Task: estimate the transition-state theory on r2SCAN+rVV10 result for the reaction Mo(CO)6 → Mo(CO)5* + CO* at a full inhibitor layer of benzotriazole (bound by benzotriazole → C6H5N3*; 2.0 per nm²) on bare Mo(110) (1.54 nm² cell, gas at 10 Pa) (remark: not checked against measurements; a higher saddle may lie on the way; from a constrained structure, not a true saddle; the inhibitors move aside, over an unknown barrier; with estimated vibrations).
Answer: log10 of the reverse rate constant in s⁻¹ (250 °C) 4.8 and log10 of the forward rate per site in s⁻¹, ignoring the reverse reaction (250 °C) 4.2